Computed values

Compound & Symmetry & Case & Method & Remark & Total spin moment ms of the cell [Bohr magnetons] & Largest single-site spin moment (m_max) [Bohr magnetons] & max. abs. orbital moment on a single atom [Bohr magnetons] \\
\hline
SrCuBi & P6₃/mmc & Co replacing Cu (Co_Cu), substitution level 1/8 & PBEsol+SOC & doubtful: the moment doesn't fit the electron count, so bands are partly filled on this k-mesh & 1.508 & 1.376 & 0.533 \\